DFT-r2SCAN predicts that Pd₂Ni₄AgAuSn₄ (Immm) has a mean distance from Au to its 6 nearest neighbours of 2.682 Å. DFT-PBEsol predicts that CsAuC₂ (cesium gold carbide) (P4/mmm) has a formation energy of 0.26 eV/atom. DD-r2SCANH predicts that In3Ga2P4As (Imm2) (-0.5% biaxial strain in the (001) plane) has a calculated band gap of 1.46 eV. DFT-PBEsol gives Ag2CdZn3AlGaS8 (P1) an electron effective mass of 0.17 m_e. HISS gives the Rh-Ag compound Rh₃Ag (Cmmm) a calculated band gap of 0.00 eV. DFT-r2SCAN gives the W-Pt-Cd compound WPtCd (P4/nmm) (+1.5% biaxial strain parallel to (001)) a volume of 17.2 Å³/atom. DFT-PBEsol predicts that C₃Si₂ (Imm2) has a formation energy of 0.40 eV/atom. rSCAN gives the Rh-Cu-Ga compound Rh₂CuGa (Fm3̄m) (remark: doubtful: it includes the strain energy of another functional's geometry) a formation energy of -0.42 eV/atom. r2SCAN+SOC gives CaIr₂B₂ (calcium iridium boride) (Fddd) a density of states within about 0.2 eV of the Fermi level of 0.156 states/eV per atom. PET-OMat-S (machine-learned potential) predicts that In₄Co₄BiSb₃ (indium cobalt bismuth antimonide) (P4̄3m) ([110] axis strained uniaxially by +2%) has a volume of 20.5 Å³/atom. When LiH2N (tetragonal, I-4) is measured, the formation enthalpy is -182 kJ/mol (298 K). r2SCAN+rVV10 predicts that LiH₂N (P4̄2₁m) (remark: doubtful: it includes the strain energy of another functional's geometry) has a formation energy of -0.60 eV/atom. AM05 predicts that KRbAsOF₅ (Imm2) (remark: doubtful) has a hole mass (harmonic mean over directions) of 4.121 m_e. r2SCAN+SOC predicts that the Cu-Pd-Pt compound Cu₈PdPt (P4/m) (remark: doubtful) has a density of states within about 0.2 eV of the Fermi level of 0.372 states/eV per atom. DFT-r2SCAN gives ZrTiBSe (P6̄m2) (lattice parameters set to ZrTiCSe values) a calculated band gap of 0.00 eV. RPA@r2SCAN predicts that the Ta-Mn-Ru compound TaMn₄Ru (F4̄3m) has a formation energy of -0.12 eV/atom. AM05 predicts that Hf₂CdN (hafnium cadmium nitride) (Cmcm) has a density of states within about 0.2 eV of the Fermi level of 0.433 states/eV per atom. DFT-HSE06 predicts that ZrTiN₂O (Fmm2) has a calculated band gap of 2.12 eV. PET-OMat-S (machine-learned potential) gives the Hf-Zr-Pt-Zn compound HfZr₂Pt₃Zn₃ (Amm2) a transverse speed of sound in a polycrystal of 2.101 km/s and an elastic Debye temperature of 270.1 K. WC gives ScRhZnCd3 (R3m) (remark: doubtful: it includes the strain energy of another functional's geometry) an energy of mixing from ScRhZn4 and ScRhCd4 in the F-43m structure of 30.67 meV/atom. PET-OMAD-S+D3(BJ) (machine-learned potential) gives the Li-Pb-Bi compound LiPbBi (P4/nmm) a volume of 24.8 Å³/atom. r2SCAN+rVV10 gives La2InSi2 (Immm) a density of states within about 0.2 eV of the Fermi level of 0.570 states/eV per atom. DFT-PBEsol gives the Hf-Ti-V-Mn compound Hf₂TiV₆Mn₃ (Immm) a longitudinal speed of sound in a polycrystal of 5.408 km/s, a transverse speed of sound in a polycrystal of 2.475 km/s and an elastic Debye temperature of 347.1 K. PET-OMat-S+D3(BJ) (machine-learned potential) predicts that OsSi4P4 (P1) (+3% uniaxial strain along [010]) has an energy relative to the unstrained cell of 9.461 meV/atom and a uniaxial stress, positive in tension of 6.100 GPa. BEEF-vdW gives TiAs₂S₆ (R3) (+1.5% biaxial strain parallel to (0001)) (remark: without LO-TO splitting) a highest zone-center phonon of 369 cm-1.